Computed values

amorphous Si<sub>2</sub>N<sub>2</sub>O surface terminated with 1.7 NH<sub>2</sub>, 3.4 OH and 3.4 NH groups per nm², PH3 adsorbed, A = 1.18 nm², P = 10 Pa by transition-state theory on ωB97M-V//r2SCAN+rVV10 (remark: not checked against measurements; one patch of a glass that a learned potential made; the slab has a lower form) => log10 of the equilibrium fractional coverage by the intact molecule, ignoring reactions (250 °C) -7.4
Ir<sub>20</sub>Si<sub>80</sub> with an amorphous structure, quenched from the melt by r2SCAN on PBEsol geometries (remark: not fully relaxed; a learned potential made the glass) => rough share of the projected density of states at the Fermi level (on Ir) 47 %, rough share of the projected density of states at the Fermi level (on Si) 53 %
freestanding (100)-oriented monoclinic Hf<sub>0.5</sub>Zr<sub>0.5</sub>O<sub>2</sub> (P21/c) thin film with a thickness of 2 cation layers, bare, with alternating planes of hafnium and zirconium by r2SCAN+rVV10 (remark: this method missed its lab check) => change from the bulk in the spacing between cation layers 1 and 2 (counted from the surface, mean of both faces) -6.5 %
dinickel silicide (space group #62), point defect P<sub>Ni</sub>, Wyckoff 4c site of Ni, shortest interatomic distance 2.32 Å (to Si) by r2SCAN meta-GGA (remark: not checked against measurements) => formation energy relative to that of P's most stable site (extreme Ni-rich limit, where a native defect costs no energy) 3.79 eV, formation energy relative to that of P's most stable site (extreme Si-rich limit, where a native defect costs no energy) 0.44 eV, formation energy relative to that of P's most stable site (chemical potentials midway between their two extremes) 2.11 eV